DFT results

DFT (PBEsol) predicts that Ti2Mo2CN (space group Imm2) (+1.6% biaxial strain parallel to (100)) has a unit-cell parameter a of 4.143 Å, a b-axis lattice constant of 4.268 Å, a lattice parameter c of 8.501 Å, a crystallographic density Dx of 6.929 g/cm3, a nearest-neighbor distance averaged over all atoms of 2.044 Å and a shortest bond length from N to its first coordination sphere of 2.001 Å.
DFT (PBE) gives Ti4VCN4 (space group R3m) (+0.75% biaxial strain in the (0001) plane) a unit-cell parameter a of 3.022 Å, a lattice parameter c of 36.49 Å, a crystallographic density Dx of 5.357 g/cm3, a nearest-neighbor distance averaged over all atoms of 2.118 Å, a shortest bond length from N to its first coordination sphere of 2.095 Å and a longest N bond length in the first coordination shell of 2.155 Å.